Calculated properties

| Compound | Space group | Case | Functional | Remark | Result | experiment |
|---|---|---|---|---|---|---|
| ordered Ge1.5Si1.5N4 | No. 44 | neutral antisite germanium on the silicon sublattice (6-fold site), 28-atom host supercell | PBE0@PBE | - | calculated widest gap near the Fermi level 3.935 eV; calculated gap between filled and empty levels 3.935 eV | - |
| calcium magnesium fluoride (Ca3MgF8) | No. 71 | - | PBE | - | mean electronic relative permittivity 2.073; long-wavelength refractive index (mean over directions) 1.440 | - |
| hcp Pd(10-10) slab | - | film 14.1 angstroms in thickness | PW91 | doubtful: it includes the strain energy of another functional's geometry | surface energy 1.39 J/m² | Pd (fcc, Fm-3m): mean surface energy = 2.1 J/m² |
| NbMoSe4 | Pmmn | sheet, 2 layers | PBE+D3(BJ) | - | cleavage energy 0.64 J/m² | - |